First-principles data

compound  space group  measured  method  result
chalcopyrite cadmium germanium arsenide  -  electron mass 0.035 m_e (chalcopyrite, 300 K)  r2SCAN+D4  m*_DOS,e 0.03 m0; minimum energy separation to the next conduction band for states near the CBM 1.22 eV; effective electron mass m_n* in the direction of lowest mass 0.02 m0; effective electron mass m_n* in the direction of largest mass 0.04 m0; CB to CB+1 separation ΔE at the CBM k-point 1.31 eV; density of states effective mass of holes m_dh 0.24 m0
Ag₃In₃Te₄I₄  P4̄  -  r2SCAN+rVV10  m*_DOS,e 0.18 m0; effective electron mass m_n* in the direction of lowest mass 0.18 m0; effective electron mass m_n* in the direction of largest mass 0.22 m0; CB to CB+1 separation ΔE at the CBM k-point 0.80 eV; density of states effective mass of holes m_dh 1.90 m0; minimum eigenvalue of the hole effective-mass tensor 0.61 m0
lead molybdate  Cmcm  -  DFT-r2SCAN  m*_DOS,e 4.15 m0; effective electron mass m_n* in the direction of lowest mass 1.55 m0; effective electron mass m_n* in the direction of largest mass 4.06 m0; CB to CB+1 separation ΔE at the CBM k-point 0.47 eV; density of states effective mass of holes m_dh 3.39 m0; minimum eigenvalue of the hole effective-mass tensor 0.96 m0
AsTeBr  C2/m  -  r2SCAN+rVV10  m*_DOS,e 0.47 m0; effective electron mass m_n* in the direction of lowest mass 0.19 m0; effective electron mass m_n* in the direction of largest mass 0.69 m0; CB to CB+1 separation ΔE at the CBM k-point 1.37 eV; density of states effective mass of holes m_dh 1.42 m0; minimum eigenvalue of the hole effective-mass tensor 0.31 m0
zinc-blende gallium phosphide  -  electron mass 0.25 m_e (n-type, cyclotron mass, B along [100], pulsed-field cyclotron resonance)  r2SCAN+D4  m*_DOS,e 1.30 m0; minimum energy separation to the next conduction band for states near the CBM 0.20 eV; effective electron mass m_n* in the direction of lowest mass 0.34 m0; effective electron mass m_n* in the direction of largest mass 0.34 m0; CB to CB+1 separation ΔE at the CBM k-point 0.57 eV; density of states effective mass of holes m_dh 1.38 m0
Rb2AsP2  Fmmm  -  DFT-r2SCAN  m*_DOS,e 1.469 m0; effective electron mass m_n* in the direction of lowest mass 0.78 m0; effective electron mass m_n* in the direction of largest mass 1.50 m0; CB to CB+1 separation ΔE at the CBM k-point 0.30 eV; density of states effective mass of holes m_dh 0.877 m0; minimum eigenvalue of the hole effective-mass tensor 0.508 m0
LiAsTe₂  Fd3̄m  -  DFT-r2SCAN  m*_DOS,e 0.83 m0; effective electron mass m_n* in the direction of lowest mass 0.22 m0; effective electron mass m_n* in the direction of largest mass 0.22 m0; CB to CB+1 separation ΔE at the CBM k-point 0.28 eV; density of states effective mass of holes m_dh 1.82 m0; minimum eigenvalue of the hole effective-mass tensor 0.37 m0
Ca2PbI6  R-3m  -  DFT-r2SCAN  m*_DOS,e 0.65 m0; effective electron mass m_n* in the direction of lowest mass 0.31 m0; CB to CB+1 separation ΔE at the CBM k-point 0.77 eV; density of states effective mass of holes m_dh 5.10 m0; minimum eigenvalue of the hole effective-mass tensor 2.31 m0; maximum eigenvalue of the hole effective-mass tensor 4.34 m0
RuPSe  P2₁/c  -  DFT-r2SCAN  m*_DOS,e 1.81 m0; effective electron mass m_n* in the direction of lowest mass 0.60 m0; effective electron mass m_n* in the direction of largest mass 3.57 m0; CB to CB+1 separation ΔE at the CBM k-point 0.32 eV; density of states effective mass of holes m_dh 0.85 m0; minimum eigenvalue of the hole effective-mass tensor 0.31 m0
Mg₂GaTe₂I₃  P3m1  -  r2SCAN+rVV10  m*_DOS,e 0.30 m0; effective electron mass m_n* in the direction of lowest mass 0.14 m0; effective electron mass m_n* in the direction of largest mass 2.82 m0; CB to CB+1 separation ΔE at the CBM k-point 2.25 eV; density of states effective mass of holes m_dh 2.89 m0; minimum eigenvalue of the hole effective-mass tensor 0.95 m0
rosiaite (lead metaantimonate)  -  -  DFT-r2SCAN  m*_DOS,e 0.43 m0; effective electron mass m_n* in the direction of lowest mass 0.39 m0; effective electron mass m_n* in the direction of largest mass 0.59 m0; CB to CB+1 separation ΔE at the CBM k-point 3.04 eV; density of states effective mass of holes m_dh 1.17 m0; minimum eigenvalue of the hole effective-mass tensor 0.52 m0
spinel HgAl₂S₄  -  -  DFT-r2SCAN  m*_DOS,e 0.16 m0; effective electron mass m_n* in the direction of lowest mass 0.17 m0; effective electron mass m_n* in the direction of largest mass 0.17 m0; CB to CB+1 separation ΔE at the CBM k-point 0.39 eV; density of states effective mass of holes m_dh 4.68 m0; minimum eigenvalue of the hole effective-mass tensor 0.70 m0
ZIS  R3m  -  r2SCAN+rVV10  m*_DOS,e 0.17 m0; effective electron mass m_n* in the direction of lowest mass 0.17 m0; effective electron mass m_n* in the direction of largest mass 0.19 m0; CB to CB+1 separation ΔE at the CBM k-point 0.58 eV; density of states effective mass of holes m_dh 2.34 m0; minimum eigenvalue of the hole effective-mass tensor 0.54 m0
thallium metavanadate  Pbcm  -  r2SCAN+rVV10  m*_DOS,e 10.09 m0; effective electron mass m_n* in the direction of lowest mass 3.37 m0; effective electron mass m_n* in the direction of largest mass 25.5 m0; CB to CB+1 separation ΔE at the CBM k-point 0.26 eV; density of states effective mass of holes m_dh 5.91 m0; minimum eigenvalue of the hole effective-mass tensor 1.02 m0
AgI  R3m  AgI (phase not stated): electron mass 0.53 m_e (weighted average over directions)  r2SCAN+D4  m*_DOS,e 0.25 m0; minimum energy separation to the next conduction band for states near the CBM 1.40 eV; effective electron mass m_n* in the direction of lowest mass 0.25 m0; effective electron mass m_n* in the direction of largest mass 0.27 m0; CB to CB+1 separation ΔE at the CBM k-point 1.47 eV; density of states effective mass of holes m_dh 2.68 m0
BiCl3  Immm  -  r2SCAN+D4  m*_DOS,e 1.74 m0; minimum energy separation to the next conduction band for states near the CBM 1.82 eV; effective electron mass m_n* in the direction of lowest mass 0.08 m0; CB to CB+1 separation ΔE at the CBM k-point 2.00 eV; density of states effective mass of holes m_dh 3.82 m0; minimum VB1–VB2 splitting over states near the VBM 0.74 eV
LiBiS₂  R3̄m  -  DFT-r2SCAN  m*_DOS,e 0.76 m0; effective electron mass m_n* in the direction of lowest mass 0.22 m0; effective electron mass m_n* in the direction of largest mass 17.36 m0; CB to CB+1 separation ΔE at the CBM k-point 1.24 eV; density of states effective mass of holes m_dh 1.82 m0; minimum eigenvalue of the hole effective-mass tensor 0.64 m0
CsMo₂SbO₈  Pcc2  -  DFT-r2SCAN  m*_DOS,e 6.14 m0; effective electron mass m_n* in the direction of lowest mass 2.17 m0; effective electron mass m_n* in the direction of largest mass 13.82 m0; CB to CB+1 separation ΔE at the CBM k-point 0.08 eV; density of states effective mass of holes m_dh 2.62 m0; minimum eigenvalue of the hole effective-mass tensor 0.63 m0
SrNb₂O₄  Pbcm  -  DFT-r2SCAN  m*_DOS,e 2.60 m0; effective electron mass m_n* in the direction of lowest mass 0.87 m0; effective electron mass m_n* in the direction of largest mass 1.26 m0; CB to CB+1 separation ΔE at the CBM k-point 0.56 eV; density of states effective mass of holes m_dh 0.67 m0; minimum eigenvalue of the hole effective-mass tensor 0.62 m0
zinc indium selenide  R3m  -  r2SCAN+rVV10  m*_DOS,e 0.09 m0; effective electron mass m_n* in the direction of lowest mass 0.10 m0; effective electron mass m_n* in the direction of largest mass 0.11 m0; CB to CB+1 separation ΔE at the CBM k-point 1.48 eV; density of states effective mass of holes m_dh 2.16 m0; minimum eigenvalue of the hole effective-mass tensor 0.50 m0
CaBeAsI  P-3m1  -  DFT-r2SCAN  m*_DOS,e 1.94 m0; effective electron mass m_n* in the direction of lowest mass 0.29 m0; effective electron mass m_n* in the direction of largest mass 12.95 m0; CB to CB+1 separation ΔE at the CBM k-point 0.56 eV; density of states effective mass of holes m_dh 1.60 m0; minimum eigenvalue of the hole effective-mass tensor 0.47 m0
anti-Ruddlesden-Popper Na₄OI₂  -  -  r2SCAN+rVV10  m*_DOS,e 0.29 m0; effective electron mass m_n* in the direction of lowest mass 0.30 m0; effective electron mass m_n* in the direction of largest mass 0.30 m0; CB to CB+1 separation ΔE at the CBM k-point 1.57 eV; density of states effective mass of holes m_dh 8.62 m0; minimum eigenvalue of the hole effective-mass tensor 4.60 m0
LiCdSb  Pnma  -  r2SCAN+rVV10  m*_DOS,e 0.35 m0; effective electron mass m_n* in the direction of lowest mass 0.09 m0; effective electron mass m_n* in the direction of largest mass 3.10 m0; CB to CB+1 separation ΔE at the CBM k-point 0.62 eV; density of states effective mass of holes m_dh 0.66 m0; minimum eigenvalue of the hole effective-mass tensor 0.21 m0
ZrSeS  P3m1  -  r2SCAN+D4  m*_DOS,e 2.12 m0; minimum energy separation to the next conduction band for states near the CBM 2.02 eV; effective electron mass m_n* in the direction of lowest mass 0.52 m0; effective electron mass m_n* in the direction of largest mass 2.03 m0; CB to CB+1 separation ΔE at the CBM k-point 2.22 eV; density of states effective mass of holes m_dh 1.21 m0